Computed values

Formula, Space group, Case, Method, Remark, Surface energy [J/m2]
Zr4TiSiSb2, I4/mcm, (110) surface, r2SCAN, -, 1.44
DyIr2Si2, I4/mmm, (103) surface, r2SCAN, -, 1.89
Tm2In3, P4/m, (121) surface, r2SCAN, -, 0.91
Cu2CdO4, I41/a, (213)-oriented surface, r2SCAN+U+rVV10, may be polar, 1.71
pseudocubic Si3P4, P-43m, (110)-oriented surface, r2SCAN, -, 0.99
Sr8Ni, Fm-3m, (110) surface, r2SCAN, -, 0.37
β-CuSCN, R3m, (10-11) surface, r2SCAN, may be polar, 0.29
CuZnAuSiTe4, I-4, (100) surface, r2SCAN+rVV10, -, 0.55
Ba2Ag2Sn, C2/c, (110)-oriented surface, r2SCAN+rVV10, -, 0.73
CaCu10Zn2, Fmmm, (100)-oriented surface, r2SCAN, -, 1.40
zircon-type TmVO4, -, (310)-oriented surface, PBEsol, -, 0.75
Sr4Fe4O11, Cmmm, (100) surface, r2SCAN, -, 1.26